Computed values

r²SCAN on HSE06 geometries gives a defect pair of a Sn dopant on a Ga site and the N vacancy in GaN (charge +1, spin 1/2, about C1 symmetry, nucleus: Ga with 3 N at 1.90 to 1.93 Å, 3.24 Å from the atom with the most spin) (remark: the isotropic part lacks core polarization; in a test radical the isotropic part was over 25% off the all-electron value) an isotropic ⁶⁹Ga hyperfine coupling a of 431 MHz and an axial ⁶⁹Ga hyperfine coupling b (A∥ = a + 2b) of 29.2 MHz.

r²SCAN on HSE06 geometries predicts that a defect pair of a F dopant on an O site and a Li dopant on a Ga site in monoclinic Ga2O3 (charge +1, spin 1, on the Ga site with 4 O at a mean 1.84 Å and the O site with 3 Ga at a mean 1.91 Å, about Cs symmetry, nucleus: Ga with 6 O at 1.93 to 2.07 Å, 2.01 Å from the atom with the most spin, mean of 2 alike) (remark: the isotropic part lacks core polarization; in a test radical the isotropic part was over 25% off the all-electron value) has an isotropic ⁶⁹Ga hyperfine coupling a of -30.0 MHz and an axial ⁶⁹Ga hyperfine coupling b (A∥ = a + 2b) of -0.31 MHz.